Formula  Symmetry  Method  Remark  Formation energy [eV/atom]
V<sub>3</sub>TaGe<sub>2</sub>C<sub>2</sub>  P3m1  LDA  -  -0.57
CaAg<sub>4</sub>P<sub>2</sub>  R-3m  vdW-DF-cx  doubtful: it includes the strain energy of another functional's geometry  -0.28
Ga<sub>3</sub>InSb<sub>2</sub>As<sub>2</sub>  Pm  HSE06  -  -0.29
NiAgYB<sub>2</sub>C  I-4m2  SevenNet-l3i5 (machine-learned potential)  -  -0.22
HfScRh2Cu2Si4  C222  r2SCAN+SOC  -  -0.73
WTi<sub>2</sub>Si<sub>6</sub>  C222  PET-OMAD-S (machine-learned potential)  -  -0.59
In<sub>2</sub>CuAgS<sub>4</sub>  I-4  r2SCAN  -  -0.62
In2GaAlP4  I-4  r2SCAN+SOC  -  -0.50
KRbCl<sub>2</sub>F<sub>2</sub>  Cmcm  WC  doubtful: it includes the strain energy of another functional's geometry  -1.99
Sn<sub>2</sub>Cs<sub>2</sub>O<sub>3</sub>  R-3m  r2SCAN+rVV10  -  -1.62
Ga<sub>2</sub>AgNaTe<sub>4</sub>  I-4  PBEsol  -  -0.35
NiRh<sub>2</sub>Mo<sub>3</sub>  P-6m2  PBEsol  -  -0.02
Cu<sub>4</sub>PdY  R3m  MACE-MPA-0 (machine-learned potential)  -  -0.32
Ag<sub>5</sub>Ge  C2/m  PET-OMat-S (machine-learned potential)  -  0.05
AuPd<sub>2</sub>La  P4/mmm  PET-OMAD-S (machine-learned potential)  -  -0.63
BaCd2AgGe  I4mm  MS2  doubtful: it includes the strain energy of another functional's geometry  -0.33
RbCdIrCl6  P312  HSE06  -  -1.22
VLiRbKTe<sub>4</sub>  I-4  HSE06  -  -0.77
AlGa<sub>2</sub>In<sub>2</sub>N<sub>5</sub>  R3m  LDA  -  -0.66
Ti<sub>4</sub>C<sub>2</sub>GeZn  P-6m2  r2SCAN  -  -0.80
MAX-phase AlHf<sub>2</sub>C  -  r2SCAN  -  -0.80
RbCd<sub>4</sub>P<sub>2</sub>Bi  R-3m  MACE-MPA-0 (machine-learned potential)  -  -0.16
In<sub>3</sub>PSb<sub>2</sub>  P3m1  PBEsol  -  -0.06
dititanium trisulfide  R-3m  TM  doubtful: it includes the strain energy of another functional's geometry  -1.42